The Ta interstitial (Ta_{i}) in diamond cubic Si (space group #227) (charge 0, spin 1/2, about C3v symmetry, nucleus: Ta with 10 Si at 2.45 to 2.81 Å, part of the defect and with the most spin) was studied in DFT-HSE06 (remark: sensitive to the k-mesh), where its net spin on the atom (in its Voronoi cell) equals 0.357 electrons, its net s spin on the atom (in its PAW sphere) equals 0.054 electrons and its net d spin on the atom (in its PAW sphere) equals 0.292 electrons.
A substitutional F impurity at the O site adjacent to a missing Si atom (FO–VSi) in alpha-quartz SiO2 (space group #154) (charge -2, spin 1/2, about C1 symmetry, nucleus: Si with 4 O at 1.61 to 1.62 Å, 4.23 Å from the atom with the most spin) was studied in DFT-HSE06 (remark: HSE06, which gave the structure, may spread the hole too far), where its net spin on the atom (in its Voronoi cell) equals 0.001 electrons and its net p spin on the atom (in its PAW sphere) equals 0.001 electrons.
A substitutional N impurity at the O site adjacent to a substitutional N impurity at the O site (NO–NO) in monoclinic HfO2 (charge +3, spin 1/2, on the O site with 3 Hf at a mean 2.08 Å and the O site with 3 Hf at a mean 2.08 Å, about C1 symmetry, nucleus: Hf with 6 O at 2.03 to 2.23 Å and 1 N at 2.46 Å, 2.46 Å from the atom with the most spin) was studied in DFT-HSE06, where its net spin on the atom (in its Voronoi cell) equals 0.020 electrons, its net s spin on the atom (in its PAW sphere) equals 0.001 electrons, its net p spin on the atom (in its PAW sphere) equals 0.002 electrons and its net d spin on the atom (in its PAW sphere) equals 0.014 electrons.
The C interstitial (C_{i}) in β-Si3N4 (space group #176) (charge -1, spin 1/2, about Cs symmetry, nucleus: Si with 4 N at 1.73 to 1.74 Å, 4.8 Å from the atom with the most spin, mean of 2 alike) was studied in DFT-HSE06, where its net spin on the atom (in its Voronoi cell) equals 0.001 electrons.
The H interstitial adjacent to the H interstitial (H_{i}–H_{i}) in 4H-SiC (space group #186) (4H polytype, charge -1, spin 1/2, about C1 symmetry, nucleus: Si with 4 C at 1.89 to 1.90 Å and 1 H at 1.95 Å, 1.95 Å from the atom with the most spin) was studied in r2SCAN on HSE06 geometries (remark: this charge is never the stable one), where its net spin on the atom (in its Voronoi cell) equals 0.014 electrons.
A Ge self-interstitial (Ge_{i}) in diamond-cubic Ge (at the measured lattice, charge +1, spin 1/2, about Cs symmetry, nucleus: Ge with 4 Ge at 2.41 to 2.44 Å, 7.33 Å from the atom with the most spin) was studied in DD-PBE0 on HSE06 geometries (remark: this charge is never the stable one), where its net spin on the atom (in its Voronoi cell) equals 0.027 electrons.
Within DFT-HSE06, a substitutional Si impurity at the N site (SiN) in 2H-AlN (charge 0, spin 1/2, about C1 symmetry, nucleus: Al with 4 N at 1.87 to 1.90 Å, 4.84 Å from the atom with the most spin, mean of 2 alike) is found to have a net spin on the atom (in its Voronoi cell) of 0.006 electrons, a net s spin on the atom (in its PAW sphere) of 0.001 electrons, a net p spin on the atom (in its PAW sphere) of 0.003 electrons and a net d spin on the atom (in its PAW sphere) of 0.002 electrons.
A missing Hf atom (VHf) in zircon-type HfSiO4 (charge -1, spin 1/2, about C1 symmetry, nucleus: Hf with 8 O at 2.10 to 2.26 Å, 4.55 Å from the atom with the most spin) was studied in DD-PBE0 on HSE06 geometries (remark: this charge is never the stable one), where its net spin on the atom (in its Voronoi cell) equals 0.000 electrons.